DFT results

| formula | space group | case | lab value | method | remark | result |
|---|---|---|---|---|---|---|
| LaScGe₂O₇ | C2 | neutral Vac_O (site 2 of 4), 33-atom supercell | - | HSE06 hybrid DFT | - | largest displacement of a host atom 0.221 angstrom |
| NaAgGa₂Se₄ | I4̄ | - | - | r2SCANh | - | calculated E_g 2.1 eV |
| Pb3HfZr2O9 | P3m1 | Sn substituting for Pb (site 3 of 3), 1 in 9 | - | r2SCAN meta-GGA | - | substitutional energy 0.3 eV |
| LaY2Ga6 | P-31m | Sn substituting for Ga, 1 in 18 | - | SG4 | - | substitutional energy 0.1 eV |
| LuAu₃ (100) surface | Pmmn | 4.9 Å thin film | - | HSE06 hybrid DFT | - | N(E) within ~0.2 eV of E_F 0.268 states/eV per atom |
| In7AlAs5Sb3 | Pm | Si substituting for As (site 1 of 5), 1 in 10 | - | r2SCAN+rVV10 | - | substitutional energy 1.5 eV |
| KNCO (112̄0) surface | R3m | 12.5 Å thin film | - | r2SCAN+rVV10 | - | calculated E_g 4.8 eV |
| Ga₂S₃ | I4₁md | - | Ga2S3 (hexagonal): density 3.7 g/cm³ | r2SCAN meta-GGA | - | lattice constant a 6.775 angstrom; c-axis lattice parameter 10.63 angstrom; crystallographic density D_x 3.208 g/cm3; mean NN distance 2.249 angstrom; mean Ga–neighbor distance (4 nearest neighbors) 2.298 angstrom |
| chalcopyrite CdSiAs₂ | - | Nb_Cd, 1/10 substitution | undoped CdSiAs2 (I-42d): band gap 1.6 eV | DD-PBE0 | doubtful | calculated largest energy gap near the Fermi level 0.345 eV |
| Hf₂NiSi₂ | P4/mbm | neutral Vac_Si, 30-atom supercell | - | r2SCAN+rVV10 | - | N(E) within ~0.4 eV of E_F 0.390 states/eV per atom |
| Pd₆Zn₂B (111) surface | Fm3̄m | 9.1 Å thin film | - | DFT (PBEsol) | - | WF 4.9 eV |
| RbAuF₆ | R3̄ | neutral Fᵢ, 24-site supercell, all Δμ = 0 relative to the elemental phases | - | r2SCAN+D3(BJ) | doubtful: it includes the strain energy of another functional's geometry | formation energy E_f 0.7 eV |
| ScOF | Pnma | - | - | HSE06 hybrid DFT | - | lattice constant a 7.249 angstrom; b 3.417 angstrom; c-axis lattice parameter 5.402 angstrom |
| AgAlS₂ (112̄0) surface | R3̄m | 12.3 Å thin film | - | r2SCAN meta-GGA | - | E_vac − E_CBM 4.0 eV |
| W₅MoN₆ | P3m1 | - | - | DFT (PBEsol) | - | N(E) within ~0.4 eV of E_F 0.656 states/eV per atom |
| Ni₂Cu₇ | P6̄2m | - | - | HSE06 hybrid DFT | - | N(E) within ~0.4 eV of E_F 0.340 states/eV per atom |
| Mn₄CuAl₅ (110) surface | P4/mmm | 5.8 Å thin film | - | r2SCAN meta-GGA | - | N(E) within ~0.2 eV of E_F 0.498 states/eV per atom; spin polarisation in the vicinity of the Fermi level -49.77 %; highest spin moment of any atom 3.896 μB |
| BaMgS₂ | - | slab cut parallel to the (001) plane, slab thickness of about 9 Å, indexed in the ordered cell, Ba atoms nearest the surface replaced with Ca | - | TASK | - | E_vac − E_CBM 1.7 eV |
| Ta₆VC₇ | R3̄m | - | - | DFT (PBEsol) | - | N(E) within ~0.4 eV of E_F 0.350 states/eV per atom; G_VRH 228.9 GPa; E_Hill 560.3 GPa; elastic stiffness constant C11 630.4 GPa; elastic stiffness constant C12 168.9 GPa; elastic stiffness constant C13 217.8 GPa |
| LaMnRuP₂ (100) surface | I4̄m2 | 10.0 Å thin film | - | DFT-LDA | doubtful: it includes the strain energy of another functional's geometry | surface energy 2.1 J/m² |
| Po | R-3m | neutral Ar interstitial, 32-atom cell, from the pure elements | - | TM | doubtful: it includes the strain energy of another functional's geometry | formation energy E_f 3.0 eV |
| Mg3Y3Rh2Zn | P31m | Hf substituting for Y, 1 in 9 | - | PET-OMat-S (machine-learned potential) | - | substitutional energy 0.5 eV |
| AgTlS₂ | C2/m | - | - | PBEsol+D3(BJ) | - | N(E) within ~0.4 eV of E_F 0.461 states/eV per atom |
| La₄GeSb | - | slab cut parallel to the (001) plane, slab thickness of about 9 Å, indexed in the ordered cell, Sb atoms nearest the surface replaced with Bi | - | DFT (PBEsol) | - | mean NN distance 3.101 angstrom; vertical distance between the top and bottom atoms 7.131 angstrom; nearest-neighbor distance between a substituted site and the rest of the film 3.243 angstrom |
| cubic TiAl₃ | - | vanadium substitutional on titanium, 1/8 substitution | - | WC | - | N(E) within ~0.4 eV of E_F 0.601 states/eV per atom |
| AgAlSe₂ | P4₂/m | Si_Al, 1/8 substitution | - | r2SCAN+rVV10 | - | total magnetic moment per cell 1 μB; highest spin moment of any atom 0.231 μB |
| YSc₅P₆ (010) surface | C2/m | 11.3 Å thin film | - | DFT (PBEsol) | - | surface energy 1.7 J/m² |
| NbMo₃Se₈ | P6̄m2 | neutral Vac_Mo (site 1 of 2), 36-atom supercell | - | r2SCAN+D3(BJ) | - | average outward movement of the atoms coordinating the defect site 0.044 angstrom; largest displacement of a host atom 0.083 angstrom |
| Mg₂AgGaSe₄ | I4̄2m | - | - | DFT-LDA | - | orientationally averaged effective hole mass (harmonic average) 0.391 m_e; median of the optical transition energies 5.169 eV |
| CuGe₂P₃ | Imm2 | - | - | DFT (PBEsol) | - | softest optical mode frequency at q = 0 (negative if unstable) 79.13 1/cm |
| Co₃Zn₂Ge₂ | - | slab cut parallel to the (0001) plane, ≈13-Å-thick layer, indices in the ordered crystal's lattice basis | - | DFT (PBEsol) | - | N(E) within ~0.2 eV of E_F 0.623 states/eV per atom |
| L12 PtNi₃ | - | Rh_Pt, 1/8 substitution | - | r2SCAN meta-GGA | doubtful | total magnetic moment per cell 22.87 μB |